rev-vdW-DF2//r2SCAN+rVV10 gives ZrCl₄ adsorbed on fluorinated bixbyite In₂O₃(111) with 10.1 F per nm² (coverage 0.56 per nm², intact) (remark: not checked against measurements; one of several forms of this termination; a bond of the surface opens) an adsorption energy (negative if bound) of -1.89 eV.